When an O atom (bonded to 1 In, 1 Ga and 2 Zn; 2.88 Å from the defect) at interstitial H (charge -1; as H on metal; nearest metals In at 1.7 Å, Zn at 2.5 Å, Ga at 2.7 Å, Ga at 2.7 Å and Ga at 3.6 Å) in a-InGaZnO4 (cooling rate 3 K/ps) is calculated with HSE06 on r2SCAN geometries (remark: such values missed their lab check; a learned potential made the glass; usually not the lowest form at this charge; includes a lasting rearrangement of the glass), the ¹⁷O QCC (C_Q) is 3.05 MHz.